Calculated properties

[PET-OMAD-S (machine-learned potential)] CsI (P6_3/mmc): ΔE relative to the CsCl-type structure = 38.65 meV per atom
[r2SCAN+D3(BJ)] PtSnHf2Se8 (P2/m), under uniaxial strain of +1.2% in the [100] direction: cell parameter a = 6.542 Å, b-axis length = 3.748 Å, length of lattice vector c = 12.17 Å, density = 7.247 g/cm³, mean NN distance = 2.625 Å, shortest Se–neighbor distance in the first coordination shell = 2.542 Å
[rev-vdW-DF2] HfSi3C4 (R3m) (remark: doubtful: it includes the strain energy of another functional's geometry): ΔHf = -0.19 eV atom⁻¹
[DFT (r2SCAN)] ZnTeO4 (P2/c), +1.2% isotropic strain within the (010) plane (remark: without LO-TO splitting): highest-frequency Γ mode without LO–TO splitting = 774 cm^-1
[Stillinger-Weber (force field)] Zn3SSe2 (I-4m2), +0.8% biaxial strain in the (001) plane: mean atomic volume = 22.1 Å3/atom
[DFT (PBEsol)] TlMgSb (P4/nmm) (remark: doubtful: the gap is so narrow that the bands may be inverted): CBM effective mass = 0.22 m₀
[HISS+SOC] ZnHg2MgSe4 (R3m), under uniaxial strain of +0.8% in the [0001] direction: calculated energy band gap = 1.16 eV
[PET-MAD-S 1.6 (machine-learned potential)] Cd3MgS3Se (P3m1): mean atomic volume = 25.5 Å3/atom
[hybrid DFT (HSE06)] V2BaAs2O11 (R-3m), cell parameters taken from BaTa2As2O11: calculated energy band gap = 1.53 eV
[hybrid DFT (HSE06)] Ag8Ge (I4/mmm): mean density of states in a window of roughly ±0.4 eV centred on EF = 0.234 states/eV per atom
[MACE-MPA-0+D3(BJ) (machine-learned potential)] In4S4TeSe (Imm2): ΔHf = -0.53 eV atom⁻¹
[PET-OMat-S+D3(BJ) (machine-learned potential)] Ca4SrBaP4 (C2/m): VRH shear modulus G = 23.99 GPa, VRH Young's modulus = 60.40 GPa, max. Γ phonon freq. (computed cell) = 273.5 cm^-1, BaCa2P2–SrCa2P2 mixing energy (P-3m1 endmembers as reference) = 7.251 meV per atom, Poisson's ratio (Voigt–Reuss–Hill average) = 0.259, longitudinal sound speed in the polycrystalline material = 5.017 km s⁻¹
[TM] SnAlV6 (Amm2): mean atomic volume = 14.4 Å3/atom
[MEAM (force field)] Al3Fe4 (I4/mmm), under uniaxial strain of +1.5% in the [001] direction: lowest Γ-point phonon frequency excluding acoustic modes (imaginary reported as negative) = 100.4 cm^-1
[DFT (r2SCAN)] Pt2CdBaO6 (Amm2): ΔHf = -1.22 eV atom⁻¹
[DFT (r2SCAN)] ilmenite-type ZnGeO3 (R-3), -1.5% biaxial strain in the (11-20) plane: low-frequency dielectric constant = 13.3